First-principles data

gaseous ReCl2, name: rhenium dichloride
functional: binary-encounter-Bethe (BEB) theory on G0W0 levels//ωB97X-D3(BJ)
remark: not checked against measurements
total electron-impact ionization cross section at 10 eV: 0.0677 Å²
total electron-impact ionization cross section at 12 eV: 0.450 Å²
total electron-impact ionization cross section at 15 eV: 2.51 Å²
total electron-impact ionization cross section at 20 eV: 5.77 Å²
total electron-impact ionization cross section at 30 eV: 9.69 Å²
total electron-impact ionization cross section at 50 eV: 12.4 Å²

AlH2Cl on Al/Cu-terminated θ-CuAl2(101)
functional: rev-vdW-DF2
zero-point energy change on adsorption: 0.05 eV
net Bader charge on the adsorbate: -0.46 e
work function change on adsorption (one adsorbate per 1.41 nm²): 0.40 eV
highest harmonic wavenumber of the adsorbate: 1464 cm-1

magnesium and tantalum co-doped tetragonal-phase Hf0.5Zr0.5O2 (P42/nmc), at 6.25% and 12.5% of cation sites, respectively, zero pressure, one Hf13Zr13Ta4Mg2O64 SQS
functional: r2SCAN+rVV10
remark: the tetragonal cell is distorted, and is tetragonal only on average
mean Bader charge of Ta: 3.04 e
mean Bader charge of Hf: 2.73 e
mean Bader charge of Zr: 2.70 e
mean Bader charge of Mg: 1.77 e
mean Bader charge of O: -1.35 e

the gas-phase dissociative electron attachment e⁻ + SiCl3(OtBu) → SiCl3⁻ + OtBu
functional: CCSD(T)//ωB97X-D3(BJ)
remark: not checked against measurements
thermochemical threshold energy at 0 K: 2.30 eV

α-cristobalite SiO2(101) with 4.9 single silanols per nm², band of the O-H stretch of OH bonded to Si (one mode per cell) at the reacting site after the step Zr-O-H* + HfCl4 → Zr-O-HfCl3* + HCl (earlier: ZrCl4 binds at O-H and loses Cl as HCl, then H2O replaces the grafted group's Cl with OH, releasing HCl (three times)), 1.6 nm² cell
functional: rev-vdW-DF2
remark: the product may have lower forms
mean length of the stretching bonds: 0.974 Å

4H-SiC in P63mc, B on Si's site next to Ga on Si's site, 4H polytype, charge -1, spin 1/2, on the hexagonal site of Si and the hexagonal site of Si, about C1 symmetry, nucleus: Si with 4 C at 1.88 to 1.90 Å, 1.89 Å from the atom with the most spin
functional: r2SCAN on HSE06 geometries
net spin on the atom (in its Voronoi cell): 0.002 electrons

amorphous In-Zn mixed oxide with a molar In-to-Zn ratio of 1:3, Zn atom (with a share of the trapped electrons; neighbours O at 1.90, 2.01 and 2.10 Å; nearest metal Zn at 2.49 Å; 4.36 Å from the defect) at interstitial H (charge -1; as a hydroxyl; nearest metals Zn at 2.2 Å, Zn at 2.4 Å, Zn at 2.5 Å, Zn at 2.5 Å and Zn at 2.6 Å)
functional: r2SCAN ΔSCF
remark: not checked against measurements; a learned potential made the glass; it may ionize in a larger cell; metals trap two of the electrons, and in HSE06 such forms are almost never as stable as charge +1; without the cell's charged background, about 0.2 eV higher per unit of positive charge
core-level Zn 2p binding-energy shift (relative to its element's mean in the defect-free film): -0.08 eV

Si(100)-(2×1):H with one H bonded to each Si of every dimer, band of the bend of SiH bonded to three Si (4 modes per cell) at the reacting site after the step Si-H* + Si(nPr)Cl3 → Si-Si(nPr)Cl2* + HCl, 1.2 nm² per periodic cell
functional: rev-vdW-DF2
remark: not checked against measurements; the product may have lower forms
infrared intensity (per cell, field normal to the surface): 0.3 km/mol

Pca2₁ HfO2 with 6.25% Gd on cation sites, compensated by vacancies on 1.56% of O sites, -3% biaxially strained (001) film, disorder represented by a single Hf30Gd2O63 SQS, concerted polarization flip via Pbcm as the oxygens pass between cations from one side of their plane to the other
functional: HSE06 on r2SCAN+rVV10 geometries
remark: 4f levels left out
computed band gap (at the transition state): 4.76 eV

(100)-oriented CaO with a clean surface, ligand transfer O* + Hhfac → O-H* + hfac*, which hands hfac to a top Ca atom (originally bonded to 5 O), 1.37 nm² slab cell
functional: r2SCAN+rVV10
remark: not checked against measurements; no saddle was found
activation barrier (from the start of the path): 0.00 eV

penetration of atomic hydrogen into the aluminum-terminated (110) surface of Al3Ta, 1.4 H/nm², most stable site at depth ≤ 2.15 Å → most stable site at 2.15–5 Å depth
functional: RPBE on rescaled rev-vdW-DF2 geometries
remark: not checked against measurements; a lower minimum on the outer side makes the barrier from there higher; not the effective barrier, as the route passes a lower minimum that would trap the atom
energy of the saddle point relative to the starting site (without zero-point energy): 0.35 eV

amorphous InGaZnO_x (In/Ga/Zn molar ratio 10/1/1), In atom (bonded to 5 O; 3.62 Å from the defect) at an O vacancy with one H 2.7 Å away (charge -1; as H on metal; the missing O was bonded to 3 In; the metals nearest to the vacant site are Ga at 1.6 Å, In at 2.1 Å, In at 2.1 Å, In at 2.2 Å and In at 3.9 Å)
functional: LAK on r2SCAN geometries
remark: such values missed their lab check, which had only other elements; a learned potential made the glass; it may ionize in a larger cell; metals trap two of the electrons, and in HSE06 such forms are almost never as stable as charge +1
quadrupole coupling C_Q of ¹¹⁵In: 197 MHz

amorphous Ga-Zn oxide (Ga:Zn = 1:2), Zn atom (neighbours O at 1.91, 1.97 and 2.03 Å; H at 1.66 Å; nearest metal Zn at 2.83 Å; 1.66 Å from the defect) at an O vacancy holding one H (charge +1; as H on metal; the missing O was bonded to 4 Zn; nearest metals Zn at 1.7 Å, Zn at 1.9 Å, Zn at 2.1 Å, Zn at 2.4 Å and Zn at 3.4 Å)
functional: r2SCAN
remark: such values missed their lab check; a learned potential made the glass; the sign means little, as η is near 1
quadrupole coupling C_Q of ⁶⁷Zn: 15.2 MHz
field-gradient asymmetry η: 0.97

cubic Y2O3 in Ia-3, interstitial In, in the lowest form on its migration path
functional: r2SCAN
remark: not checked against measurements
relaxation volume (charge +1, Fermi level at the valence band top): 19.1 Å³
relaxation volume (charge +1, Fermi level at the conduction band bottom): 23.4 Å³

CH3CH2OH* → CH3CHOH* + H* on Ru(0001) precovered with 9.8 O/nm², slab cell with a surface area of 1.02 nm²
functional: RPBE//rev-vdW-DF2
remark: the barrier may be too high, as the path starts above the reactants' lowest state
activation barrier from the adsorbed reactant: 1.39 eV
reverse activation barrier from the separately adsorbed products: 0.28 eV
energy of the transition state less that on the clean surface, both relative to the gas: 0.37 eV

CdTe:Br (F-43m, N_Br = 9.0×10²⁰ cm⁻³, 6.25% of Te sites), periodic impurity array (q = 0), undoped r2SCAN+rVV10 latt. params., w/o SOC
functional: TASK on r2SCAN geometries
remark: not checked against measurements
band velocity relative to the undoped band's (corrected for the array's band folding, at the Fermi surface): 0.99
spectral weight kept by the unfolded band (at the Fermi surface): 79 %
share of the band on Br (at the Fermi surface): 3.2 %
share of the band on the replaced atom before doping (at the Fermi surface): 2.7 %

SiHCl3(ads) → SiHCl2(ads) + Cl(ads) on MoSi2(112) (tetragonal, Si termination, Br precoverage 6.5 nm⁻²), slab cell with a surface area of 1.24 nm²
functional: harmonic transition-state theory on RPBE//rev-vdW-DF2
remark: the layer has a lower arrangement that the search missed; the barrier may be too high, as the path starts above the reactants' lowest state; the surface itself rearranges; counts from the reactant's rearranged layer; the top may be too high, as its layer is in a higher form than the reactant's
log10 of the reaction probability per collision from the gas (300 °C, if the layer doesn't block it): -38.2

hydroxylated bixbyite In2O3(111) surface with a bridging OH density of 3.4 nm⁻², reaction O-InMe2* + O → O-InOMe* + Me (ligand's substitution by a radical; following O-H* + InMe3 → O-InMe2* + CH4; the grafted In is bonded to one O and one OH of the surface), in-plane supercell area 1.78 nm²
functional: r2SCAN+rVV10
remark: not checked against measurements; no saddle was found
activation barrier (from the start of the path): 0.00 eV
overall barrier (largest rise from any state to a later one, desorption included): 0.35 eV

Mg/W co-substituted wurtzite GaN with cation-site fractions of 25% Mg and 8.33% W, cell relaxed to zero stress, single Ga32Mg12W4N48 SQS, all units switched together via the layered hexagonal phase
functional: PBEsol
remark: not checked against measurements
switching barrier: 239.1 meV per formula unit
energy of the reversed state relative to the start, with the dopants left in place: 17.6 meV per formula unit
spontaneous polarization (half the charge switched along c): 126.4 μC/cm²

hydroxylated monoclinic ZrO2(-111), with 4.5 bridging OH per nm², band of the O-H stretch of OH bonded to Hf and two Zr (one mode per cell) at the reacting site before the step O-HfCl3* + H2O → O-HfCl2(OH)* + HCl (earlier: HfCl4 binds at O-H and loses Cl as HCl), 1.3 nm² cell
functional: rev-vdW-DF2
remark: not checked against measurements
infrared intensity (per cell, field normal to the surface): 8.4 km/mol

titanium tantalum nitride (TiTaN2) in I41/amd, vanadium interstitial migration, ordered alloy
functional: r2SCAN
remark: not checked against measurements
migration barrier (in all three dimensions): 1.02 eV
solution energy at the highest saddle (against bulk V): 7.01 eV

amorphous Ga-Zn mixed oxide with a molar Ga-to-Zn ratio of 5:1, Zn atom (bonded to 5 O; 3.09 Å from the defect) at interstitial H (charge +1; as a hydroxyl; nearest metals Ga at 2.5 Å, Ga at 2.5 Å, Ga at 2.8 Å, Zn at 3.1 Å and Zn at 3.3 Å)
functional: r2SCAN
remark: such values missed their lab check; a learned potential made the glass
quadrupole coupling C_Q of ⁶⁷Zn: 31.2 MHz
field-gradient asymmetry η: 0.22

Ta2O5 glass, one triplet O2 molecule, lowest-energy site in one cell, centered 3.24 Å from the nearest atom of the pristine glass, shortest O–O contact 2.95 Å
functional: rev-vdW-DF2 on r2SCAN+rVV10 geometries
remark: not checked against measurements; a learned potential made the glass; the search can miss sites where the gas takes an electron or reacts
solution energy (from the free gas, negative if bound): -0.29 eV

amorphous TiSi2O6, reaction Si-O + H2O → Si-OH + H-O of one molecule with one Si-O bond, at one 1.61 Å bond picked as typical, with the attacked Si bonded to 4 O, and the leaving O to 1 Si and 1 Ti at an angle of 139° to the bond
functional: r2SCAN on r2SCAN+rVV10 geometries
remark: barely checked against measurements; a learned potential made the glass; other bonds change too; probably about 0.2 eV too low, to judge by coupled cluster on molecules; the search is unsure in glasses with a metal; the attacked bond doesn't fully break; a higher saddle may lie on the way; counted from a lower form of the glass
transition-state energy (relative to the free gas and the empty glass): 1.02 eV